First-principles data

1. Ru(0001) (clean), band of the in-plane vibration of H bonded to three Ru (the lower in wavenumber of 2 such; one mode per cell) at the reacting site after the step BH3 → BH2* + H*, cell area 1.0 nm²: PBEsol (remark: not checked against measurements; the product may have lower forms) I_IR per cell (E ⊥ surface) 0.0 km/mol
2. otherwise H-passivated Si(001)-(2×1) surface, band of the rock of SiH3 bonded to Si (2 modes per cell) at the reacting site after the step SiH3CH3(g) → SiH3* + CH3* (at the two atoms of one dimer (bare Si and bare Si)), cell area 2.4 nm²: rev-vdW-DF2 (remark: not checked against measurements; the product may have lower forms) I_IR per cell (E ⊥ surface) 0.6 km/mol
3. α-cristobalite SiO2(101) with 4.9 single silanols per nm², band of the bend of OH bonded to Si (mixed with the Si-O stretch of OH bonded to Si; motion of the slab's own bonds; 2 modes per cell) at the reacting site before the step O-H* + SiPh(OMe)3 → O-SiPh(OMe)2* + MeOH, 1.6 nm² cell: PBEsol (remark: not checked against measurements) I_IR per cell (E ⊥ surface) 23 km/mol
4. (10-10) surface of β-Si3N4 bearing 4.5 NH2 and 4.5 NH per square nanometer, band of the symmetric N-H stretch of hydrogen-bonded NH2 bonded to Si (4 modes per cell) at the reacting site before the step N-H* + Hf(NMe2)4 → N-Hf(NMe2)3* + HNMe2, cell area 1.3 nm²: PBEsol (remark: not checked against measurements; rough, from few k-points) absolute IR intensity A per cell (E ∥ surface, both directions summed) 1100 km/mol
5. p(2×2) buckled-dimer reconstruction of clean Ge(100), band of the skeletal bend at Ge bonded to three Ge and N (mixed with the motion of the slab's own bonds; skeletal bend at N bonded to two C and Ge; one mode per cell) at the reacting site after the step Hf(NMe2)4 → Hf(NMe2)3* + NMe2*, cell area 1.3 nm²: r²SCAN+rVV10 (remark: not checked against measurements; the product may have lower forms) I_IR per cell (E ⊥ surface) 0.1 km/mol
6. ZB ZnS(110) at a coverage of 1 H2S per top-layer Zn (2/3 as H2S*, 1/3 as SH* + H*), band of the bend of SH bonded to Hf and Zn (the 3rd highest in wavenumber of 4 such; one mode per cell) at the reacting site after the step S-H* + HfCl4 → S-HfCl3* + HCl, cell area 1.2 nm²: r²SCAN+rVV10 (remark: not checked against measurements; the product may have lower forms) I_IR per cell (E ⊥ surface) 0.2 km/mol
7. amorphous InGaZnO4 with 6.9 OH/nm², band of the bend of CH bonded to two C and O (mixed with the umbrella of CH3 bonded to C; 2 modes per cell) at the reacting site after the step O-AlMe(OiPr)* + H2O → O-Al(OH)(OiPr)* + CH4 (earlier: AlMe2(OiPr) monomer binds at O-H and loses Me as CH4), cell area 1.2 nm²: r²SCAN+rVV10 (remark: not checked against measurements; one small patch, and a learned potential made the glass; the product may have lower forms) I_IR per cell (E ⊥ surface) 0.3 km/mol
8. Rh(111) (clean), band of the antisymmetric C-H stretch of CH3 bonded to C (mixed with the symmetric C-H stretch of CH2 bonded to C and Rh; the 2nd highest in wavenumber of 3 such; one mode per cell) at the reacting site after the step ZnEt2 → ZnEt* + Et*, cell area 1.0 nm²: r²SCAN+rVV10 (remark: not checked against measurements; the product may have lower forms) I_IR per cell (E ⊥ surface) 9.1 km/mol
9. bare W(110), band of the symmetric W-C stretch of C bonded to O, Ru and three W (mixed with the Ru-C stretch of C bonded to O, Ru and three W; one mode per cell) at the reacting site after the step Ru(dmbd)(CO)3 → Ru(dmbd)(CO)2* + CO* (dmbd = 2,3-dimethylbutadiene), 1.1 nm² cell: r²SCAN+rVV10 (remark: not checked against measurements; the product may have lower forms) I_IR per cell (E ⊥ surface) 8.2 km/mol
10. Mo(110) (clean), band of the rock of CH3 bonded to C (mixed with the C-C stretch of CH3 bonded to C; the 3rd highest in wavenumber of 8 such; 2 modes per cell) at the reacting site after the step SiH3(NiPr2) → SiH3* + NiPr2*, cell area 1.1 nm²: r²SCAN+rVV10 (remark: not checked against measurements; the product may have lower forms) I_IR per cell (E ⊥ surface) 0.1 km/mol
11. Ir(111) (clean), band of the skeletal bend at C bonded to three C and Pt (mixed with the skeletal bend at CH bonded to two C, Ir and Pt; Ir-C stretch of CH2 bonded to C and Ir; the 2nd highest in wavenumber of 3 such; one mode per cell) at the reacting site after the step Pt(MeCp)Me3 → C9H15Pt* + H* (Pt(MeCp)Me3 dissociates at a C-H bond of the ring's methyl), cell area 1.0 nm²: rev-vdW-DF2 (remark: not checked against measurements; the product may have lower forms) I_IR per cell (E ⊥ surface) 2.5 km/mol
12. hydroxylated monoclinic HfO2(-111), with 2.3 terminal OH and 2.3 bridging OH per nm², band of the Ru-O stretch of OH bonded to Hf and Ru (mixed with the bend of OH bonded to Hf and Ru; one mode per cell) at the reacting site after the step O-H* + Ru(EtCp)(dmpd) → O-Ru(EtCp)* + Hdmpd (dmpd = 2,4-dimethylpentadienyl), 1.3 nm² cell: PBEsol (remark: not checked against measurements; the product may have lower forms; less sure, as it couples to atoms that were held) I_IR per cell (E ⊥ surface) 5.0 km/mol